HfPdSi (Pnma), (010) slab, 5.8-Å-thick slab by DFT-PBE -> surface formation energy 2.23 J/m2
GaAl6As5Sb2 (Cm), neutral As-on-Sb antisite (next to 4 Al), 42-atom cell, from the pure elements by PET-OMAD-S (machine-learned potential) -> formation enthalpy -0.81 eV
TiTaSiGe (Pmm2) by DFT-PBEsol -> length of lattice vector a 3.514 Å, b-axis length 7.628 Å, cell parameter along the c axis 4.636 Å
ordered Si0.5Ge0.5 (Imm2), (110) slab, slab thickness 6.9 Å, H-passivated by DFT-PBE -> ionization potential 4.67 eV
ordered Ge0.25Si0.75 (R3m) by PBE0@PBE -> theoretical min. direct gap 2.380 eV
VC, (001) film, about 8 Å thick, with W for the outermost V by DFT-r2SCAN -> vacuum work function 4.34 eV
ScIn2Al2GaN6 (Cm) by PW91 -> hole effective mass mh* harmonically averaged over directions 0.976 m_e
GaAlNP (R3m), (11-20) surface, 6.9 Å film by DFT-PBEsol -> theoretical VBM–CBM gap 0.63 eV